Calculated properties

At the DD-PBE0 on r2SCAN geometries level, an extra Ga atom in organosilicate glass (SiCOH) with one methyl group to three Si (Fermi level at mid-gap) (remark: not checked against measurements; the glass is a bond-switching model) shows a preferred charge state of 1 e.
At the CCSD(T)//PBE0-D3(BJ) level, the gas-phase reaction SnCl3(OEt) → SnCl2(OEt) + Cl shows a bond dissociation enthalpy (BDE) at 298 K of 350.6 kJ mol⁻¹.
According to rev-vdW-DF2, CHC(C)O on the (110) surface of molybdenum has a Bader charge on the adsorbate (net) of -2.08 e, a ΔWF on adsorption, 1.12 nm² per adsorbate of -0.02 eV and a maximum harmonic vibrational wavenumber of the adsorbate of 2955 cm⁻¹.
At the r2SCAN ΔSCF level, W at the In position adjacent to an O self-interstitial in InGaZnO4 in P2/m, monoclinic (Ga and Zn ordered in rows, charge +1, on the In site with 6 O at 2.17 to 2.23 Å, atom: In with 5 O at 2.08 to 2.28 Å, 2.1 Å from the defect) (remark: such values missed their lab check, which had only other elements) shows an In 3d binding energy shift with respect to the corresponding site in the pristine bulk of 0.66 eV, a ΔEB(In 3d) relative to the perfect-crystal In site average of 0.69 eV, an initial-state term of ΔEB(In 3d) (defective minus perfect crystal, same site) of 0.77 eV and a final-state term of the In 3d CLS (referenced to the equivalent site in the defect-free bulk) of -0.11 eV.
According to r2SCAN+rVV10, a freestanding (111)-oriented HfO2 thin film 5 cation layers thick, cut from the ferroelectric orthorhombic Pca2_1 phase (c as polar axis, peroxo groups on both surfaces from 1 additional O per 45 Å² on each) (remark: not checked against measurements) has a ⟨dM–O⟩ for μ_2-O at the negative polar surface of 1.98 angstrom, a ⟨q_Bader⟩ of O bound to 2 cations at the P− face of -1.25 e, a ⟨dM–O⟩ for μ_3-O at the negative polar surface of 2.13 angstrom, a ⟨q_Bader⟩ of O bound to 3 cations at the P− face of -1.32 e, a ⟨dM–O⟩ for μ_4-O at the negative polar surface of 2.18 angstrom and a ⟨q_Bader⟩ of O bound to 4 cations at the P− face of -1.33 e.
According to r2SCAN+rVV10, one Kr atom in SiO2 (amorphous) (most favorable site in one cell, center to nearest glass atom 3.57 Å before insertion, shortest contact after insertion 3.58 Å for Kr–O, no thermal motion) (remark: a learned potential made the glass) has a Bader charge on Kr of 0.01 e, a largest atomic displacement u_max (glass atoms only) of 0.01 angstrom and a glass deformation energy E_def of 0.00 eV.
According to HSE06-D3(BJ) on r2SCAN+rVV10 geometries, an antiparallel bilayer of boron phosphide on WS2 in AbA Ac stacking (registry given bottom first, anions in caps, strained to a shared lattice constant a) (remark: not checked against measurements) has a Δφ (electrostatic potential in vacuum, above minus below) of 55.2 mV.
At the ωB97M-V without VV10//ωB97X-D3(BJ) level, gaseous Ta(NEtMe)2 (name: bis(ethylmethylamido)tantalum) shows a dipole moment of 0.69 D.
According to rev-vdW-DF2, one Al dopant at a first-layer Ti lattice site of the Ti(0001) slab (remark: this method missed its lab check on pure metals; magnetic, but relaxed without spin) has a substitution energy of Al for Ti relative to bulk Al and bulk Ti of -1.33 eV and a segregation energy E_seg with respect to the same type of site at a depth of 4.5 Å (negative if this site is favoured) of -0.32 eV.
At the r2SCAN+rVV10 level, tetragonal P42/nmc HfO2 with La substituting 12.5% of the cation sites and charge-compensating vacancies on 3.12% of the O sites (no applied stress, one SQS realization with cell contents Hf28La4O62) (remark: the tetragonal cell is distorted, and is tetragonal only on average; nearer to cubic than to tetragonal) shows a volume/cation of 34.22 Å3.
At the HSE06 level, an intralayer Cl interstitial in free-standing monolayer BiOCl (remark: the same atoms are lower as another defect; not checked against measurements) shows a binding energy of the free neutral atom to the sheet (positive if bound) of -3.30 eV.
At the r2SCAN level, R3m InGaZnO4 with 2.78% of the O atoms replaced by H (1.4×10²¹ cm⁻³) (crystal with Ga and Zn in separate layers, periodic array of neutral dopants, site beside 1 Ga and 3 Zn, at the undoped r2SCAN lattice, site symmetry m, no spin-orbit coupling) (remark: not checked against measurements) shows a ΔE_VBM (doped minus undoped, host cores aligned) of -0.127 eV, a VBM spectral weight of 78 %, a H contribution to the valence band maximum of 0.0 %, an EC(doped) − EC(undoped) with the host cores aligned of 0.182 eV, a band-unfolding weight of the CBM state of 91 % and an atom-projected weight of H at the conduction band edge EC of 2.4 %.
According to r2SCAN ΔSCF on r2SCAN+rVV10 geometries, a C atom (in C6H16N, which has no bond to the surface; bonded to 2 H, N and C; one of 3 alike) of reacted NEt3 (turned into C6H16N (with H from the slab, with no bond to the surface)) on Ru(0001) fully covered with fcc-site H (coverage 0.99 × 10¹⁴ cm⁻²) (remark: not checked against measurements; other products may be lower; the hole is probably overscreened in this small cell; a charge-transfer final state, so the main line may lie higher) has a core-level C 1s binding-energy shift (relative to C bonded to 2 H, N and C in gaseous NEt3, after adding the adsorbate-free surface's work function) of 1.75 eV and a final-state (screening) part of the C 1s shift (relative to C bonded to 2 H, N and C in gaseous NEt3, after adding the adsorbate-free surface's work function) of -1.44 eV.
At the HSE06 (partly with r2SCAN force constants) + T-matrix and Boltzmann transport level, Ge at the Mg position in MgO (charge state 0, defect concentration 1×10²⁰ cm⁻³, T = 300 K, within the RTA) (remark: the same calculation in r2SCAN missed its lab check) shows a frequency below which phonons contribute 50% of κL of 6.1 THz and a phonon mean free path at 50% cumulative thermal conductivity of 30 nm.
According to LAK with a full core hole on r2SCAN geometries, an O atom (neighbours Zn at 1.96 Å (which has 4 O), In at 2.06 Å (5 O), Zn at 2.07 Å (5 O), Zn at 2.24 Å (5 O)) in non-crystalline In–Ga–Zn oxide with [In]:[Ga]:[Zn] = 1:1:4 (quenched sample no. 3, free of defects, convolved with a 1 eV broadening function, energies calibrated on the observed peak of ZnO) (remark: such values missed their lab check; a learned potential made the glass) has an O K-edge absorption onset at a cross section of 0.25 Mb of 531.30 eV, a centre of gravity of the oxygen K-edge X-ray absorption spectrum over 528–548 eV of 538.20 eV, an O K-edge XANES peak energy (peak 1 of 3) of 533.9 eV, an O K-edge XAS peak position (peak 2 of 3) of 536.7 eV and an O K-edge photoabsorption peak location (no. 3 of 3) of 539.4 eV.
At the r2SCAN-D4/SMD//B3LYP-D4 level, the Si–N bond-breaking reaction between H3PO4 and Si(OH)3-NHSi(OH)3 (silicon nitride in the cluster approximation) under aqueous conditions (plus 3 explicit H2O, etchant conc. 1 M, proceeding associatively) (remark: this method missed its lab check) shows a free energy of the pre-reaction complex with respect to the isolated reactants at 25 °C of 5.0 kJ mol⁻¹, a free energy of the Si–O bond-forming transition state TS1 relative to the isolated reactants at 25 °C of 25.7 kJ mol⁻¹, a ΔG of the adduct intermediate with respect to the separate reactants at 25 °C of 4.5 kJ mol⁻¹, a Gibbs free energy change ΔG on going from the separated reactants to the second TS (Si–N scission) at 25 °C of 16.8 kJ mol⁻¹ and a Gibbs energy ΔG of the post-reactive complex relative to the reactants at infinite separation (25 °C) of -64.1 kJ mol⁻¹.
According to r2SCAN, an O atom (bonded to 1 In, 1 Ga and 1 Zn; 3.31 Å from the defect) at an O vacancy (charge 0; the missing O was bonded to 3 In and 1 Zn; nearest metals Zn at 1.8 Å, In at 1.9 Å, In at 2.1 Å, In at 2.2 Å and In at 3.6 Å) in non-crystalline In–Ga–Zn oxide with [In]:[Ga]:[Zn] = 2:1:1 (remark: such values missed their lab check; a learned potential made the glass; includes a lasting rearrangement of the glass) has a ¹⁷O QCC (C_Q) of 4.43 MHz and a η (EFG) of 0.62.
At the r2SCAN level, Cl at the coincidence interface of Ru(0001) with Al-terminated α-Al2O3(0001) (area per solute 0.76 nm², supercell with 3:1 surface cells, rotation angle 30°, in-plane strains in Al2O3 of -1.6% and -1.6%) (remark: not checked against measurements; an idealized interface, with no sites tried inside the Al2O3; the cell's two interfaces act on each other across the thin layer; a lower structure may exist) shows a solute segregation energy to the free Al2O3 fracture surface relative to a substitutional site in bulk Ru (negative if bound) of -4.41 eV.
At the transition-state theory on r2SCAN-D4//PBE0-D3(BJ) level, the gas-phase reaction Si(iBu)Cl3 → SiHCl3 + Me2C=CH2 (remark: not checked against measurements) shows a log10 of the high-pressure-limit rate constant in s⁻¹ at 200 °C of -17.0, a log10 of the high-pressure-limit rate constant in s⁻¹ at 300 °C of -11.8 and a log10 of the high-pressure-limit rate constant in s⁻¹ at 400 °C of -8.1.
According to DD-r2SCAN, vanadium (V, which isn't a vacancy) on Si's site in beta-Si3N4 in P63/m (in its lowest form at each charge) (remark: not checked against measurements) has a relaxation volume ΔV_rel of the -1 charge state, Fermi energy at the valence band edge of 8.6 Å3 and a V_rel (q = -1, EF = CBM) of 6.3 Å3.
According to r2SCAN ΔSCF on r2SCAN+rVV10 geometries, a surface Al atom (bonded to 3 O, and to F of the adsorbate; 0.4 Å above the adsorbate-free surface's top heavy atom) beside intact adsorbed SiF4 on clean (0001)-oriented α-Al2O3 surface (coverage 0.73 × 10¹⁴ cm⁻²) (remark: its lab check passed, but had no case like this; partly dissociated, with a bond stretched by over 18%; its calibration, in a metal, may not carry over; a bond of the surface opens) has a binding energy Eb of the aluminum 2p3/2 level with respect to the vacuum level of the surface without adsorbates (calibrated to one measured line) of 79.48 eV.
According to r2SCAN, an In atom (bonded to 6 O; 3.78 Å from the defect) at interstitial H (charge -1; as H on metal; nearest metals In at 2.0 Å, In at 2.0 Å, In at 2.8 Å, In at 2.9 Å and In at 3.0 Å) in non-crystalline In–Ga–Zn oxide with [In]:[Ga]:[Zn] = 3:1:1 (remark: such values missed their lab check, which had only other elements; a learned potential made the glass; usually not the lowest form at this charge; includes a lasting rearrangement of the glass) has an indium-115 quadrupolar coupling C_Q of 197 MHz and a η (EFG) of 0.41.
According to PBE0-D3(BJ) on r2SCAN+rVV10 geometries, one H2 molecule in GeS2 (amorphous) (guest in the most stable position of one cell, its centre 3.36 Å from the nearest atom of the empty glass, nearest guest–host pair H–S at 3.13 Å) (remark: not checked against measurements; a learned potential made the glass) has a solution energy (relative to the free gas, negative if bound) of -0.13 eV.
At the HSE06 + Boltzmann transport with a constant mean free path level, HfCuGa in P63/mmc (r2SCAN structure) (remark: the same calculation in r2SCAN missed its lab check; the lattice has imaginary phonons at 295 K in one or more functionals) shows a 295 K ordinary Hall coeff. (low field, B along a, − for electrons, + for holes) of 1.16 ×10⁻¹⁰ m³/C, an ordinary Hall coefficient R0 in the low-field limit (T = 295 K, H ∥ c, negative for electrons) of 4.58 ×10⁻¹⁰ m³/C and an orientationally averaged weak-field ordinary Hall coefficient at 295 K of 2.30 ×10⁻¹⁰ m³/C.